Calculations on Ga3Al3P2As4 [Pm] with GFN1-xTB (tight binding) yield a K0 of 65 GPa.

With Stillinger-Weber (force field), we obtain for CdHg6SeTe4S2 [Cm, #8] a K0 of 49 GPa.

With PBEsol, we obtain for HfZrIr2W2 [Imm2, #44] a K0 of 252 GPa.

With MACE-MPA-0+D3(BJ) (machine-learned potential), we obtain for Al3InO4 [Amm2] (remark: doubtful: the cell is unstable against strain in DFT) a K0 of 125 GPa.

With PET-OMat-S (machine-learned potential), we obtain for Fe12AlGa3 [Imm2] a K0 of 118 GPa.

Calculations on Sr2MgCd3Sb2Bi2 [Cm, #8] with PET-OMat-S (machine-learned potential) yield a K0 of 33 GPa.

With r2SCAN, we obtain for FrYS2 [R-3m, #166] a K0 of 45 GPa.

Calculations on Ca2AgPdZn [C2/c] with PET-OMat-S (machine-learned potential) yield a K0 of 50 GPa.

Calculations on W2Mo2S3Te5 [P3m1, #156] with rVV10 yield a K0 of 45 GPa.

Calculations on W2S5O [I4/mmm, #139] with SOGGA yield a K0 of 120 GPa.

Calculations on Ti4W [P2_1/m, #11] with PBEsol yield a K0 of 138 GPa.

Calculations on Ta3TiVC5 [I4mm, #107] with PBEsol yield a K0 of 322 GPa.

With MACE-MPA-0 (machine-learned potential), we obtain for ZrTa2Si2 [P4/mbm, #127] a K0 of 163 GPa.

With EAM (force field), we obtain for Co3CuNi4 [P2/m, #10] a K0 of 174 GPa.

With PBEsol, we obtain for Rb6TeSF2 [Fm-3m, #225] a K0 of 22 GPa.

With PET-MAD-S 1.6 (machine-learned potential), we obtain for KTaN2 [I-42d, #122] a K0 of 53 GPa.

With SevenNet-0 (machine-learned potential), we obtain for Nb5VNi2 [P-4m2] a K0 of 181 GPa.

Calculations on Sc2HfB6 [P6/mmm, #191] with MACE-MPA-0 (machine-learned potential) yield a K0 of 223 GPa.

With r2SCAN, we obtain for NaAgZnSnS4 [I-4, #82] a K0 of 51 GPa.

Experimentally, Li2O (Fm-3m) has a bulk modulus of 90 GPa (anti-fluorite). With AFQMC, we obtain for antifluorite Li2O a K0 of 85 GPa.

With MACE-MPA-0 (machine-learned potential), we obtain for MoCoNi2 [Cmcm, #63] a K0 of 232 GPa.

With MACE-MPA-0 (machine-learned potential), we obtain for ZrPt4Hg4 [I4/mmm, #139] a K0 of 140 GPa.

Calculations on Pb3SrO4 [Cmmm, #65] with r2SCAN yield a K0 of 98 GPa.

Calculations on YSc5Ga6O18 [P3] with MACE-MPA-0 (machine-learned potential) yield a K0 of 164 GPa.